{"formula": "amorphous InGaZnO4 (a-InGaZnO4)", "case": "O atom (bonded to 2 In, 1 Ga and 1 Zn; 2.96 Å from the defect) at an O vacancy (charge +2; the missing O was bonded to 3 In and 1 Ga; nearest metals Ga at 2.2 Å, In at 2.2 Å, In at 2.3 Å, In at 2.6 Å and Ga at 3.4 Å)", "xc": "r2SCAN", "remark": "such values missed their lab check; a learned potential made the glass", "quadrupole coupling C_Q of ¹⁷O [MHz]": 1.19, "field-gradient asymmetry η": 0.12}
{"formula": "CH4 adsorbed on Si-terminated tetragonal MoSi2(112)", "xc": "RPBE//rev-vdW-DF2", "remark": "the same calculation in rev-vdW-DF2 missed its lab check", "adsorption energy (negative if bound) [eV]": 0.07}
{"formula": "Y-doped wurtzite AlN with Y on 16.7% of cation sites", "case": "(0001) film at +3% biaxial strain, one quasi-random Al40Y8N48 cell", "xc": "r2SCAN+rVV10", "remark": "not checked against measurements", "static permittivity perpendicular to c (at fixed strain)": 9.74, "static permittivity along c (at fixed strain)": 12.20}
{"formula": "HfO2 in the antipolar orthorhombic phase, space group Pbca (No. 61)", "case": "clamped to the polar phase's (101) plane at -1% biaxial strain, in its own lowest orientation", "xc": "r2SCAN+rVV10", "remark": "not checked against measurements", "energy relative to the polar Pca21 film [meV per formula unit]": -23.8}
{"formula": "a-Si3N4 with 4.3 NH2/nm² and 4.3 NH/nm²", "case": "reaction NH2* + MeSO3H → O3SMe* + NH3 (MeSO3H = methanesulfonic acid), 1.16 nm² cell, gas at 10 Pa", "xc": "transition-state theory on r2SCAN+rVV10", "remark": "this method missed its lab check on sticking probabilities; its edge-sharing tetrahedra may be unusually reactive; one patch of a glass that a learned potential made; the slab has a lower form", "Arrhenius activation energy of the reaction from the adsorbed state (250 °C) [eV]": 0.58, "log10 of the prefactor of the reaction from the adsorbed state in s⁻¹ (250 °C)": 12.3, "log10 of the rate constant of the reaction from the adsorbed state in s⁻¹ (250 °C)": 6.7, "log10 of the reverse rate constant in s⁻¹ (250 °C)": 3.1, "log10 of the reaction probability per collision (250 °C)": -0.7}
{"formula": "vacuum-separated Hf0.5Zr0.5O2 (010) slab containing 4 cation planes and constructed from the non-centrosymmetric orthorhombic structure (space group Pca2_1)", "case": "polar axis c, Hf and Zr in alternate planes, bare", "xc": "HSE06 on r2SCAN+rVV10 geometries", "remark": "not checked against measurements; the k-mesh can miss a band edge", "electron affinity (from the bulk band edge, mean of both faces) [eV]": 2.76}
{"formula": "diamond cubic silicon", "case": "substitutional Hf dopant, neutral, Hf relaxed off the site", "xc": "r2SCAN + T-matrix and Boltzmann transport", "remark": "this method missed its lab check", "threshold defect concentration (lowering the lattice thermal conductivity at 300 K by 10%) [cm⁻³]": 1.1e+18, "threshold defect concentration (lowering the lattice thermal conductivity at 300 K by 50%) [cm⁻³]": 2.2e+19}
{"formula": "α-quartz SiO2", "sg": "P3221", "case": "C on O's site next to interstitial Cu, charge -1, atom: C with 3 Si at 1.75 Å, part of the defect", "xc": "PBEsol ΔSCF on r2SCAN geometries", "remark": "such values missed their lab check", "core-level C 1s binding-energy shift (relative to C on Si's site at charge 0) [eV]": -10.85}
{"formula": "bare Mo(110) slab", "case": "F atom (bonded to W, and to 2 Mo of the surface; one of 2 alike) of intact adsorbed WF6, coverage 0.89 per nm²", "xc": "r2SCAN+rVV10", "remark": "partly dissociated, with a bond stretched by over 18%; at best metastable, as a reacted form is lower", "bond length F-W [Å]": 2.25, "shortest bond length F-Mo (to the surface) [Å]": 2.23, "longest bond length F-Mo (to the surface) [Å]": 2.32, "height above the adsorbate-free surface's top heavy atom [Å]": 1.8}
{"formula": "amorphous In-Ga-Zn oxide (In:Ga:Zn = 2:1:3)", "case": "In atom (neighbours O at 2.09, 2.13, 2.19, 2.22, 2.33 and 2.36 Å; nearest metal Ga at 3.24 Å), defect-free, quenched sample 1", "xc": "LAK ΔSCF on r2SCAN geometries", "remark": "not checked against measurements; a learned potential made the glass", "core-level In 3d binding-energy shift (relative to its element's mean in the defect-free film) [eV]": 0.08}
{"formula": "cleavage of the Ga–As bond by H3PO4 in water for the Ga(OH)2(H2O)-AsH2 cluster model of GaAs", "case": "2 further explicit waters, etchant at 1 mol/L, a path on which the metal first binds the new group", "xc": "r2SCAN-D4/SMD//B3LYP-D4", "remark": "this method missed its lab check; the change with temperature is unreliable; the metal has fewer neighbors than in many solids, so may react far more easily than its film; the metal may hold too few waters; ωB97M-V's barriers on metals are below measured ones", "log10 of the Eyring rate per bond in s⁻¹ (80 °C, 1 mol/L of etchant)": 4.7, "log10 of the Eyring rate per bond in s⁻¹ (160 °C, 1 mol/L of etchant)": 6.3}
{"formula": "the gas-phase dissociation GeH3(NCO)⁻ → GeH3 + NCO⁻", "xc": "ωB97M-V//ωB97X-D3(BJ)", "remark": "not checked against measurements", "dissociation energy at 0 K [eV]": 0.65}
{"formula": "O2 on Cl-terminated Si0.5Ge0.5(100)-(2×1), with one Cl per dimer atom", "case": "coverage 0.82 per nm², intact", "xc": "r2SCAN+rVV10", "remark": "one random arrangement of the alloy; at best metastable, as a reacted form is lower in r2SCAN+rVV10; a bond of the surface opens", "shortest bond from adsorbate O to surface Si [Å]": 1.67, "largest change in O-O bond length on adsorption [Å]": 0.302}
{"formula": "the reaction Mo(HN(CH3)2)(N(CH3)2)2N* → Mo(N(CH3)2)2N* + HN(CH3)2* on Mo/N-terminated β-Mo2N(001)", "xc": "optB88-vdW//rev-vdW-DF2", "remark": "the same calculation in rev-vdW-DF2 missed its lab check; only an estimate, as no saddle converged", "activation barrier from the adsorbed reactant [eV]": 1.36}
{"formula": "gas-phase DEA reaction CFCl2Br + e⁻ → CCl2Br + F⁻", "xc": "ωB97M-V//ωB97X-D3(BJ)", "remark": "not checked against measurements", "thermochemical threshold energy at 0 K [eV]": 1.18}
{"formula": "adsorbed NH3 on an unsupported MoS2 monolayer", "case": "coverage 0.72 per nm², intact", "xc": "rev-vdW-DF2//r2SCAN+rVV10", "remark": "not checked against measurements", "adsorption energy (negative if bound) [eV]": -0.17}